Computed values

According to r²SCAN+D3(BJ), chalcopyrite zinc germanium diarsenide ((110) biaxial strain, ε = +1.2%) has an E_strain of 3.084 meV per atom and an average in-plane normal stress (+ tensile, − compressive) of 1.830 GPa. According to r2SCAN, rhombohedral SnHg4Se3Te2 [No. 160] has an average volume per atom of 26.1 Å3/atom. According to HSE06, tetragonal TiAg2BeS4 [No. 121] (uniaxial [100] strain of -3%) (remark: without LO-TO splitting) has an ω_max(Γ) of 494 cm-1. According to PET-OMAD-S+D3(BJ) (machine-learned potential), rhombohedral YLiSSe [No. 160] (remark: without LO-TO splitting) has an ω_max(Γ) of 309 cm-1. At the r2SCAN level, tetragonal ordered Ga0.25Al0.75As0.5Sb0.5 [No. 115] shows a harmonic average of the effective mass of holes over crystal directions of 0.199 m_e. At the HSE06 level, hexagonal AgYGe [No. 186] shows a mean density of states in a window of roughly ±0.2 eV centred on EF of 0.095 states/eV per atom. According to HSE12s, cubic AlIrMo6 [No. 200] has an average volume per atom of 14.9 Å3/atom. According to PBEsol, Sr2AuAl7 [P-4m2] has an average volume per atom of 21.2 Å3/atom. At the SCAN+rVV10 level, tetragonal ordered Cd0.2Zn0.8S0.8Se0.2 [No. 119] shows a harmonic average of the effective mass of holes over crystal directions of 0.377 m_e. At the LC-ωPBE level, tetragonal ReK2RbO4 [No. 82] ((001) biaxial strain, ε = +1.6%) shows a lowest q = 0 optical phonon frequency ν_opt (minus sign if imaginary) of 78.32 cm-1. According to HSE06, B7As2Sb5 [R3m] has a calculated lowest direct bandgap of 1.736 eV and a harmonic average of the effective mass of holes over crystal directions of 0.229 m_e. According to r2SCAN, orthorhombic ordered Hf0.5Ti0.5Si [No. 31] has a density of 7.403 g/cm^3, an average distance from each atom to its closest neighbor of 2.521 angstrom, a lattice constant a of 3.701 angstrom, a b of 6.683 angstrom, a unit-cell edge length c of 5.125 angstrom and a mean distance d_avg of the 7 nearest atoms from the Hf site of 2.739 angstrom. At the HSE06 level, orthorhombic Ga2InMn2 [No. 65] (remark: not the ground state; doubtful: it relaxed to a cell whose proportions differ from the given one's by over 8%) shows a magnetization M of 1.64 μB/atom. At the rVV10 level, trigonal ThAg2Br6 [No. 162] (remark: doubtful) shows a harmonic average of the effective mass of holes over crystal directions of 1.169 m_e. At the r2SCAN level, tetragonal GaBiAg2Se4 [No. 82] (at the lattice parameters of Ag2InGaSe4) (remark: without LO-TO splitting) shows an ω_max(Γ) of 251 cm-1. According to PET-OMat-S (machine-learned potential), tetragonal sodium aluminum dioxide [No. 122] has a lowest q = 0 optical phonon frequency ν_opt (minus sign if imaginary) of 158.7 cm-1. At the rVV10 level, rhombohedral As3SbSe2Te4 [No. 160] (remark: without LO-TO splitting) shows an ω_max(Γ) of 189 cm-1. According to MACE-MPA-0+D3(BJ) (machine-learned potential), InGaO3 [Cmc21] (-0.75% uniaxial strain along [100]) has an E_strain of 0.404 meV per atom and an applied uniaxial stress (σ > 0 for tension) of -1.353 GPa. According to PBEsol, tetragonal ZrTi4N4 [No. 87] (at the lattice parameters of Hf4ZrN4) has a mean density of states in a window of roughly ±0.2 eV centred on EF of 0.565 states/eV per atom. According to r2SCAN, Ti5W4 [P-3m1] has a density of 11.09 g/cm^3, an average distance from each atom to its closest neighbor of 2.575 angstrom, a lattice constant a of 4.578 angstrom, a unit-cell edge length c of 8.039 angstrom and a mean distance d_avg of the 8 nearest atoms from the Ti site of 2.791 angstrom. According to PET-OMAD-S (machine-learned potential), trigonal MoNbZr [No. 156] has an E_form of 0.01 eV atom⁻¹. At the PET-OMat-S (machine-learned potential) level, Sc3Ni2Ga [P4/mmm] shows a lowest q = 0 optical phonon frequency ν_opt (minus sign if imaginary) of 93.97 cm-1. At the rev-vdW-DF2 level, tetragonal Co4LuLa3Si4 [No. 107] (remark: doubtful: it includes the strain energy of another functional's geometry) shows an E_form of -0.68 eV atom⁻¹. According to r²SCAN+D3(BJ), Ag2AuCu [P4/mmm] has an E_form of 0.03 eV atom⁻¹. At the PBEsol level, tetragonal Al5CuZr [No. 123] shows a c33 of 124.2 GPa, a c44 of 54.66 GPa, a ν (Hill average) of 0.294, a longitudinal sound velocity vl (polycrystalline) of 6.385 km/s, a transverse wave speed cT in a polycrystalline solid of 3.450 km/s and an elastic Debye temperature θD of 450.8 K. At the PET-OMat-S (machine-learned potential) level, Fe5Ni3 [R32] shows an E_form of 0.10 eV atom⁻¹. According to LDA, rhombohedral Pb3SnS3Se [No. 160] has an average volume per atom of 24.8 Å3/atom. At the HSE06 level, hexagonal Mo3V3Ge2Si [No. 189] shows a calculated band gap of 0.00 eV. At the LDA level, rhombohedral Al7N4Sb3 [No. 160] (remark: doubtful: it includes the strain energy of another functional's geometry) shows an E_form of -0.88 eV atom⁻¹. At the PBEsol level, monoclinic KRbS5 [No. 8] (remark: doubtful) shows a harmonic average of the effective mass of holes over crystal directions of 2.389 m_e. At the r²SCAN+rVV10 level, BaLa2SnO6 [R3] shows an E_form of -3.00 eV atom⁻¹. According to HSE06, monoclinic ordered K0.5Na0.5AgC2N2 [No. 10] (at p = 8 GPa) has an average volume per atom of 14.7 Å3/atom.